Calculated properties

r²SCAN ΔSCF gives a Ga atom (with a share of the trapped electrons; neighbours O at 1.84, 1.91 and 1.91 Å; nearest metal In at 2.67 Å; 1.42 Å from the defect) at an O vacancy (charge 0; the missing O was bonded to 1 In, 1 Ga and 1 Zn; nearest metals In at 1.4 Å, Ga at 1.4 Å, Zn at 2.6 Å, Zn at 3.4 Å and Zn at 3.5 Å) in InGaZnO₄ in a low-density amorphous state at 5.24 g/cm³ (remark: not checked against measurements; a learned potential made the glass) a ΔEB(Ga 2p) with respect to the pristine-film Ga average of 0.04 eV.